Simulation summary

SOGGA run on Ti2ZnSb3 (space group No. 115), neutral Sb monovacancy (5-fold site), pure-element reservoirs, 24-atom supercell (remark: doubtful: it includes the strain energy of another functional's geometry) finished: defect formation energy = 3.13 eV